Simulation summary

Crystal, Space group, System, experimental value, Method, Remark, Result
Ca2ZrPd9, P4/mmm, "neutral Pd vacancy (site 2 of 4), 24-atom cell", -, TM, -, average DOS within approximately ±0.4 eV of the Fermi level 0.615 states/eV per atom
MoSi2-type Ti2Pd, -, -, -, HSEsol, -, average DOS within approximately ±0.4 eV of the Fermi level 0.487 states/eV per atom
rhombohedral MgFeSn2O6, "R3, no. 146", "neutral tin interstitial, 40-atom supercell", -, r²SCAN+rVV10, -, average DOS within approximately ±0.4 eV of the Fermi level 0.106 states/eV per atom; degree of spin polarisation around EF -95.26 %; net magnetic moment of the simulation cell (spin only) 16 Bohr magnetons; largest local magnetic moment (spin contribution) 3.506 Bohr magnetons
Y2Pt3ZnGa4, P-4m2, "neutral Ga vacancy (site 3 of 3), 30-atom cell", -, r²SCAN+SOC, -, average DOS within approximately ±0.4 eV of the Fermi level 0.475 states/eV per atom
hexagonal LaPtAs, "P63/mmc, no. 194", "silver incorporated on the platinum sublattice, 1 of 8 replaced", -, LDA, -, average DOS within approximately ±0.4 eV of the Fermi level 0.496 states/eV per atom
monoclinic Al12Co2Ni, "C2/m, no. 12", -, -, r2SCAN, -, average DOS within approximately ±0.4 eV of the Fermi level 0.371 states/eV per atom
tetragonal Mn2Fe3Pt2Ni3, "P4mm, no. 99", "gold incorporated on the nickel sublattice (site 2 of 3), x_Au = 16.7%", -, PBEsol, not the ground state, average DOS within approximately ±0.4 eV of the Fermi level 1.028 states/eV per atom; degree of spin polarisation around EF -11.82 %; net magnetic moment of the simulation cell (spin only) 30 Bohr magnetons; largest local magnetic moment (spin contribution) 2.988 Bohr magnetons
Nb6Cu7, R-3m, -, -, optB88-vdW, -, average DOS within approximately ±0.4 eV of the Fermi level 0.984 states/eV per atom
orthorhombic TiIrSi, "Pnma, no. 62", "neutral silicon vacancy, 24-atom supercell", -, r2SCAN, "doubtful: the average over energy may be far from the value at the Fermi level itself, and can even change the other way", average DOS within approximately ±0.4 eV of the Fermi level 0.559 states/eV per atom
hexagonal La3Sc2Ge3, "P63/mcm, no. 193", "neutral germanium on the scandium site, 32-atom supercell", -, PBEsol, -, average DOS within approximately ±0.4 eV of the Fermi level 0.881 states/eV per atom
Ca11LaAg8Ga4, I4/mmm, -, -, LDA, -, average DOS within approximately ±0.4 eV of the Fermi level 0.674 states/eV per atom
tetragonal Mg2Rh3In, "P4/mmm, no. 123", "aluminum incorporated on the indium sublattice, 1 of 4 replaced", -, r2SCAN, -, average DOS within approximately ±0.4 eV of the Fermi level 0.415 states/eV per atom
cubic Mn3Si, "Fm-3m, no. 225", -, "ordered moment 1.72 μB (DO3, for Mn, B site)", EV93, doubtful: the result may owe much to the strain of another method's geometry, average DOS within approximately ±0.4 eV of the Fermi level 0.760 states/eV per atom; degree of spin polarisation around EF 83.71 %; largest local magnetic moment (spin contribution) 2.586 Bohr magnetons
orthorhombic MgY3Ir2RhZn2, "Amm2, no. 38", "neutral rhodium on the yttrium site (site 1 of 2), 36-atom supercell", -, HISS, -, average DOS within approximately ±0.4 eV of the Fermi level 0.341 states/eV per atom
tetragonal Ca2Pd3AuAs4, "P-4m2, no. 115", -, -, PBEsol, doubtful: it relaxed to a cell whose proportions differ from the given one's by over 8%, average DOS within approximately ±0.4 eV of the Fermi level 0.352 states/eV per atom
Sr3Au4Cu2, C2/m, "Ag substituting for Cu, 1 in 6", -, r2SCAN, -, average DOS within approximately ±0.4 eV of the Fermi level 0.368 states/eV per atom
CsCl-type RuSi, Pm-3m, "Re substituting for Si, 1 in 16", -, HSE06, -, average DOS within approximately ±0.4 eV of the Fermi level 0.123 states/eV per atom; degree of spin polarisation around EF 1.66 %; net magnetic moment of the simulation cell (spin only) 2.463 Bohr magnetons; largest local magnetic moment (spin contribution) 1.657 Bohr magnetons
tetragonal BaZnIn6, "P4/mmm, no. 123", "neutral barium interstitial, 32-atom supercell", -, PBEsol, -, average DOS within approximately ±0.4 eV of the Fermi level 0.345 states/eV per atom
Pd15AgSn4, P4/mmm, "neutral Pd vacancy (site 4 of 6), 40-atom cell", -, r2SCAN, -, average DOS within approximately ±0.4 eV of the Fermi level 0.607 states/eV per atom
monoclinic Pd3Te4, "C2/m, no. 12", "neutral tellurium vacancy (4-fold site), 28-atom supercell", -, PBEsol, -, average DOS within approximately ±0.4 eV of the Fermi level 0.503 states/eV per atom
orthorhombic Y5Ru2Au, "Fmmm, no. 69", -, -, r2SCAN, -, average DOS within approximately ±0.4 eV of the Fermi level 0.759 states/eV per atom
triclinic Y6Sb2As3Te, "P-1, no. 2", -, -, r2SCAN, -, average DOS within approximately ±0.4 eV of the Fermi level 0.205 states/eV per atom
Sn2Si4CGe5, R3, "neutral Si vacancy (next to 4 Ge), 24-atom cell", -, rVV10, -, average DOS within approximately ±0.4 eV of the Fermi level 0.254 states/eV per atom
Ca6PdAu5, C2/m, -, -, HSE06, -, average DOS within approximately ±0.4 eV of the Fermi level 0.496 states/eV per atom